According to PBEsol on HSE06 geometries, the nitrogen-tantalum pair (NO–TaZr) in monoclinic ZrO$_2$ in P2$_1$/c (charge -1, spin 1/2, on the O site with 4 Zr at a mean 2.21 Å, about C1 symmetry, nucleus: Zr with 6 O at 2.08 to 2.29 Å and 1 N at 2.12 Å, 3.93 Å from the atom with the most spin) (remark: hardly checked against measurements for such a metal; the isotropic part is numerically unsure by about 3 MHz; the isotropic part lacks core polarization) has a ⁹¹Zr isotropic hyperfine coupling constant of -0.41 MHz.